First-principles data

amorphous InGaZnO4, O atom (bonded to 2 In and 2 Ga at 1.85 to 2.43 Å), non-defective cell, melt-quench realization 6 / HSE06 on r2SCAN geometries (remark: such values missed their lab check; a learned potential made the glass) / electric quadrupole coupling constant C_Q of the O-17 nucleus: 3.46 MHz